Computed values

Q: What does r2SCAN ΔSCF on r2SCAN+rVV10 geometries give for an N atom (in H3N2Ni; bonded to 2 H, N and Ni) of the adsorbed product of the step O-Ni(acac)* + N2H4 → O-Ni(NHNH2)* + Hacac (earlier: Ni(acac)2 binds at O-H and loses acac as Hacac) on hydroxylated α-cristobalite SiO2(101) (single silanols, 4.9 OH/nm²) (θ = 0.61 nm⁻²) (remark: its lab check passed, but had no case like this; the product may have lower forms)?
A: The core-level N 1s binding energy (from the vacuum level of the adsorbate-free surface, calibrated to one measured line) is 407.92 eV.

Task: estimate the PBEsol result for the band of the rock of NH2 bonded to Si (3 modes per cell) at the reacting site before the step N-H* + Ru(EtCp)(dmpd) → N-Ru(EtCp)* + Hdmpd (dmpd = 2,4-dimethylpentadienyl) on β-Si3N4(0001) with NH2 and NH coverages of 6.0 and 6.0 nm⁻² (cell area 1.5 nm²) (remark: not checked against measurements; rough, from few k-points).
Answer: infrared intensity (per cell, summed over both in-plane directions) 380 km/mol

Q: What does r2SCAN give for an ordered alloy with Ta on 1 of 16 W sites in W (Im-3m) (neutral W15Ta cell of symmetry Pm-3m, in tension along [100], other stresses relaxed)?
A: The distance between the W-W neighbours that the load stretches most (at 12.5% tensile strain) is 3.613 Å, the distance between the W-W neighbours that the load stretches most (at 15% tensile strain) is 3.711 Å, the distance between the W-W neighbours that the load stretches most (at 17.5% tensile strain) is 3.824 Å, the distance between the W-W neighbours that the load stretches most (at 18.8% tensile strain) is 3.876 Å and the distance between the W-W neighbours that the load stretches most (at 20% tensile strain) is 3.934 Å.

Task: estimate the r2SCAN+rVV10 result for the reaction Ge-S + NH3 → Ge-NH2 + H-S of one molecule with one Ge-S bond in a-GeS2 (in the final state of the reaction at Ge in 4-fold S coordination, cleaving a typical 2.23 Å bond to S that linked 2 Ge at an angle of 109°) (remark: a learned potential made the glass; other bonds change too).
Answer: Bader charge of the attacked Ge 1.53 e, Bader charge of the leaving S -0.30 e, Bader charge of the molecule's N -1.36 e and Bader charge of the transferred H 0.01 e